Within DFT (PBE), rhombohedral caesium hexafluorobromate (space group R-3, no. 148) (remark: doubtful: it includes the strain energy of another functional's geometry) is found to have a ΔH<sub>f</sub> of -1.6 eV atom⁻¹. Si2C3 (space group R3m) (at 9 GPa) was studied in non-SCC DFTB (tight binding), where its V/N equals 10 Å^3/atom. monoclinic CdMnSe<sub>2</sub> (space group Cm, no. 8) was studied in DFT (PBEsol), where its max. atomic spin moment m<sub>s</sub> equals 4.141 Bohr magnetons. Within AM05, tetragonal La<sub>2</sub>CoTiO<sub>6</sub> (space group P4/mmm, no. 123) (remark: doubtful) is found to have a magnetic moment per atom of 0.1 μB per atom.